DFT results

Crystal & Symmetry & Method & Density of states within about 0.2 eV of the Fermi level [states/eV per atom] \\
\hline
AgAu₂Sn & Pmm2, #25 & r2SCAN & 0.275 \\